DFT results

We ran binary-encounter-Bethe (BEB) theory on Hartree-Fock orbitals with an ωB97M-V threshold on gaseous Si2H3 (name: disilenyl radical) (remark: not checked against measurements) and found that its total EI cross section (10 eV) is 0.560 Å², its total EI cross section (12 eV) is 1.53 Å², its total EI cross section (15 eV) is 3.12 Å², its total EI cross section (20 eV) is 5.31 Å², its total EI cross section (30 eV) is 7.88 Å² and its total EI cross section (50 eV) is 9.03 Å².